Computed values

amorphous germanium-silicon-tellurium-selenium (13 at.% Ge, 18 at.% Si, 22 at.% Te and 47 at.% Se) by r²SCAN+rVV10 (remark: a learned potential made the glass) → harmonic vibrational heat capacity per unit mass at 500 K 0.303 J/(g K), harmonic vibrational heat capacity per unit mass at 600 K 0.306 J/(g K)
amorphous silver-antimony-selenium-sulfur (20 at.% Ag, 23 at.% Sb, 7 at.% Se and 50 at.% S) by r²SCAN+rVV10 (remark: a learned potential made the glass) → harmonic vibrational heat capacity per unit mass at 100 K 0.232 J/(g K), harmonic vibrational heat capacity per unit mass at 150 K 0.280 J/(g K), harmonic vibrational heat capacity per unit mass at 200 K 0.305 J/(g K), harmonic vibrational heat capacity per unit mass at 250 K 0.319 J/(g K), harmonic vibrational heat capacity per unit mass at 300 K 0.328 J/(g K), harmonic vibrational heat capacity per unit mass at 400 K 0.337 J/(g K)
amorphous In47Sn30Zr23 oxide by r²SCAN+rVV10 (remark: a learned potential made the glass) → harmonic vibrational heat capacity per unit mass at 500 K 0.448 J/(g K), harmonic vibrational heat capacity per unit mass at 600 K 0.462 J/(g K)
amorphous iron-zirconium-molybdenum-boron alloy (58 at.% Fe, 11 at.% Zr, 5 at.% Mo and 26 at.% B) by r²SCAN (remark: a learned potential made the glass) → harmonic vibrational heat capacity per unit mass at 100 K 0.214 J/(g K), harmonic vibrational heat capacity per unit mass at 150 K 0.304 J/(g K), harmonic vibrational heat capacity per unit mass at 200 K 0.360 J/(g K), harmonic vibrational heat capacity per unit mass at 250 K 0.397 J/(g K), harmonic vibrational heat capacity per unit mass at 300 K 0.421 J/(g K), harmonic vibrational heat capacity per unit mass at 400 K 0.451 J/(g K)
a-Al-Hf-Sr-O (cation ratio Al:Hf:Sr = 75:15:10) by r²SCAN+rVV10 (remark: a learned potential made the glass) → harmonic vibrational heat capacity per unit mass at 100 K 0.182 J/(g K), harmonic vibrational heat capacity per unit mass at 150 K 0.295 J/(g K), harmonic vibrational heat capacity per unit mass at 200 K 0.393 J/(g K), harmonic vibrational heat capacity per unit mass at 250 K 0.472 J/(g K), harmonic vibrational heat capacity per unit mass at 300 K 0.534 J/(g K), harmonic vibrational heat capacity per unit mass at 400 K 0.618 J/(g K)
amorphous gallium-selenium (9 at.% Ga and 91 at.% Se) by r²SCAN+rVV10 (remark: a learned potential made the glass) → harmonic vibrational heat capacity per unit mass at 100 K 0.230 J/(g K), harmonic vibrational heat capacity per unit mass at 150 K 0.269 J/(g K), harmonic vibrational heat capacity per unit mass at 200 K 0.288 J/(g K), harmonic vibrational heat capacity per unit mass at 250 K 0.299 J/(g K), harmonic vibrational heat capacity per unit mass at 300 K 0.304 J/(g K), harmonic vibrational heat capacity per unit mass at 400 K 0.311 J/(g K)
a-Si-P-Mg-K-O (cation ratio Si:P:Mg:K = 75:11:8:6) by r²SCAN+rVV10 (remark: a learned potential made the glass) → harmonic vibrational heat capacity per unit mass at 500 K 0.963 J/(g K), harmonic vibrational heat capacity per unit mass at 600 K 1.03 J/(g K)
amorphous germanium-arsenic-selenium (7 at.% Ge, 31 at.% As and 62 at.% Se) by r²SCAN+rVV10 (remark: a learned potential made the glass) → harmonic vibrational heat capacity per unit mass at 500 K 0.317 J/(g K), harmonic vibrational heat capacity per unit mass at 600 K 0.318 J/(g K)
a-Sn-In-Al-O (cation ratio Sn:In:Al = 65:26:9) by r²SCAN+rVV10 (remark: a learned potential made the glass) → harmonic vibrational heat capacity per unit mass at 500 K 0.453 J/(g K), harmonic vibrational heat capacity per unit mass at 600 K 0.468 J/(g K)
amorphous W62Ni14Nb13Mo11 by r²SCAN (remark: a learned potential made the glass; some cells are partly ordered) → harmonic vibrational heat capacity per unit mass at 500 K 0.169 J/(g K), harmonic vibrational heat capacity per unit mass at 600 K 0.170 J/(g K)
amorphous antimony-selenium-sulfur (40 at.% Sb, 28 at.% Se and 32 at.% S) by r²SCAN+rVV10 (remark: a learned potential made the glass) → harmonic vibrational heat capacity per unit mass at 100 K 0.213 J/(g K), harmonic vibrational heat capacity per unit mass at 150 K 0.253 J/(g K), harmonic vibrational heat capacity per unit mass at 200 K 0.273 J/(g K), harmonic vibrational heat capacity per unit mass at 250 K 0.285 J/(g K), harmonic vibrational heat capacity per unit mass at 300 K 0.291 J/(g K), harmonic vibrational heat capacity per unit mass at 400 K 0.298 J/(g K)
amorphous In95Al5 oxide by r²SCAN+rVV10 (remark: a learned potential made the glass) → harmonic vibrational heat capacity per unit mass at 500 K 0.422 J/(g K), harmonic vibrational heat capacity per unit mass at 600 K 0.434 J/(g K)